PtTl2 [I4/mcm] by the bands' velocities (r2SCAN, with PBEsol's spin-orbit correction) => plasma energy in r2SCAN 4.49 eV
ScNiAl2 [Cmcm] by r2SCAN => plasma energy in r2SCAN 4.07 eV, resistivity at 300 K of a square wire 8 nm wide in r2SCAN 21.3 μΩ cm, phonon-limited resistivity at 77 K by Ziman's formula in r2SCAN 1.83 μΩ cm, Drude lifetime of the electrons at 300 K in r2SCAN 17.3 fs, rise of the phonon-limited resistivity with temperature at 300 K in r2SCAN 0.389 % per K, ratio of the highest to the lowest resistivity by direction 2.12
Zr3AlN [Cmcm] by r2SCAN => plasma energy in r2SCAN 3.73 eV, resistivity at 300 K of a square wire 8 nm wide in r2SCAN 21.6 μΩ cm, phonon-limited resistivity at 77 K by Ziman's formula 3.80 μΩ cm, Drude lifetime of the electrons at 300 K in r2SCAN 11.1 fs, rise of the phonon-limited resistivity with temperature at 300 K in r2SCAN 0.389 % per K, ratio of the highest to the lowest resistivity by direction in r2SCAN 7.54
ScNi8P2 [C2/m] by r2SCAN => plasma energy in r2SCAN 3.40 eV, resistivity at 300 K of a square wire 8 nm wide in r2SCAN 33.6 μΩ cm, phonon-limited resistivity at 77 K by Ziman's formula in r2SCAN 2.81 μΩ cm, Drude lifetime of the electrons at 300 K in r2SCAN 20.3 fs, rise of the phonon-limited resistivity with temperature at 300 K 0.378 % per K, ratio of the highest to the lowest resistivity by direction in r2SCAN 1.77
Sc4AsTe3 [Cmmm] by the bands' velocities (r2SCAN, with PBEsol's spin-orbit correction) => plasma energy in r2SCAN 2.94 eV
BaZn [Pm-3m] by r2SCAN => plasma energy in r2SCAN 4.95 eV, resistivity at 300 K of a square wire 8 nm wide in r2SCAN 37.8 μΩ cm, phonon-limited resistivity at 77 K by Ziman's formula in r2SCAN 6.21 μΩ cm, Drude lifetime of the electrons at 300 K in r2SCAN 7.2 fs, rise of the phonon-limited resistivity with temperature at 300 K in r2SCAN 0.340 % per K, ratio of the highest to the lowest resistivity by direction in r2SCAN 1.00
Ho3Ni6Ga2 [Im-3m] by r2SCAN => plasma energy in r2SCAN 2.20 eV, resistivity at 300 K of a square wire 8 nm wide in r2SCAN 138.4 μΩ cm, phonon-limited resistivity at 77 K by Ziman's formula in r2SCAN 17.55 μΩ cm, Drude lifetime of the electrons at 300 K 9.9 fs, rise of the phonon-limited resistivity with temperature at 300 K in r2SCAN 0.355 % per K, ratio of the highest to the lowest resistivity by direction in r2SCAN 1.00
La4Bi3Te [I4/mmm] by r2SCAN => plasma energy in r2SCAN 2.86 eV, resistivity at 300 K of a square wire 8 nm wide in r2SCAN 56.1 μΩ cm, phonon-limited resistivity at 77 K by Ziman's formula 6.00 μΩ cm, Drude lifetime of the electrons at 300 K in r2SCAN 19.9 fs, rise of the phonon-limited resistivity with temperature at 300 K in r2SCAN 0.346 % per K, ratio of the highest to the lowest resistivity by direction in r2SCAN 1.07
Rb2AuCd [R3m] by the bands' velocities (r2SCAN, with PBEsol's spin-orbit correction) => plasma energy in r2SCAN 3.77 eV
TaGa2 [Pnma] by the bands' velocities (r2SCAN, with PBEsol's spin-orbit correction) => plasma energy in r2SCAN 2.92 eV
Ni3RuSi4 [Pm] by r2SCAN => plasma energy in r2SCAN 3.58 eV, resistivity at 300 K of a square wire 8 nm wide in r2SCAN 20.4 μΩ cm, phonon-limited resistivity at 77 K by Ziman's formula 3.61 μΩ cm, Drude lifetime of the electrons at 300 K in r2SCAN 15.3 fs, rise of the phonon-limited resistivity with temperature at 300 K in r2SCAN 0.375 % per K, ratio of the highest to the lowest resistivity by direction in r2SCAN 3.87
Hf6C5 [C2/m] by r2SCAN => plasma energy in r2SCAN 3.83 eV, resistivity at 300 K of a square wire 8 nm wide in r2SCAN 29.6 μΩ cm, phonon-limited resistivity at 77 K by Ziman's formula in r2SCAN 1.58 μΩ cm, Drude lifetime of the electrons at 300 K in r2SCAN 19.4 fs, rise of the phonon-limited resistivity with temperature at 300 K in r2SCAN 0.482 % per K, ratio of the highest to the lowest resistivity by direction 1.44
Hf3ZrC4 [Pm-3m] by the bands' velocities (r2SCAN, with PBEsol's spin-orbit correction) => plasma energy in r2SCAN 3.18 eV
Zr6NiSb2 [P-62m] by the bands' velocities (r2SCAN, with PBEsol's spin-orbit correction) => plasma energy in r2SCAN 3.08 eV
ZrPd2 [I4/mmm] by r2SCAN => plasma energy in r2SCAN 4.51 eV, resistivity at 300 K of a square wire 8 nm wide in r2SCAN 26.8 μΩ cm, phonon-limited resistivity at 77 K by Ziman's formula in r2SCAN 2.96 μΩ cm, Drude lifetime of the electrons at 300 K in r2SCAN 15.2 fs, rise of the phonon-limited resistivity with temperature at 300 K 0.351 % per K, ratio of the highest to the lowest resistivity by direction in r2SCAN 1.88
Ag2CuSbTe4 [I-42m] by the bands' velocities (r2SCAN, with PBEsol's spin-orbit correction) => plasma energy in r2SCAN 1.52 eV
LaPtGe [I41md] by the bands' velocities (r2SCAN, with PBEsol's spin-orbit correction) => plasma energy in r2SCAN 2.99 eV
CaIrIn4 [Pmma] by the bands' velocities (r2SCAN, with PBEsol's spin-orbit correction) => plasma energy in r2SCAN 3.31 eV
CsCl-type CaHg by the bands' velocities (r2SCAN, with PBEsol's spin-orbit correction) => plasma energy in r2SCAN 5.80 eV
Ti2V2C3 [C2/m] by r2SCAN => plasma energy in r2SCAN 3.42 eV, resistivity at 300 K of a square wire 8 nm wide in r2SCAN 28.1 μΩ cm, phonon-limited resistivity at 77 K by Ziman's formula in r2SCAN 0.98 μΩ cm, Drude lifetime of the electrons at 300 K 21.6 fs, rise of the phonon-limited resistivity with temperature at 300 K in r2SCAN 0.493 % per K, ratio of the highest to the lowest resistivity by direction in r2SCAN 2.29
HfZrC2 [R-3m], spin-orbit: if heavy by the bands' velocities (r2SCAN, with PBEsol's spin-orbit correction) => plasma energy in r2SCAN 3.29 eV
ZrIrSi [Pnma] by the bands' velocities (r2SCAN, with PBEsol's spin-orbit correction) => plasma energy in r2SCAN 2.71 eV
CaHg2 [P6/mmm] by the bands' velocities (r2SCAN, with PBEsol's spin-orbit correction) => plasma energy in r2SCAN 4.87 eV
K3Pt4Cd4 [I-43m] by r2SCAN => plasma energy in r2SCAN 3.10 eV, resistivity at 300 K of a square wire 8 nm wide in r2SCAN 70.7 μΩ cm, phonon-limited resistivity at 77 K by Ziman's formula in r2SCAN 7.78 μΩ cm, Drude lifetime of the electrons at 300 K 14.4 fs, rise of the phonon-limited resistivity with temperature at 300 K in r2SCAN 0.341 % per K, ratio of the highest to the lowest resistivity by direction in r2SCAN 1.00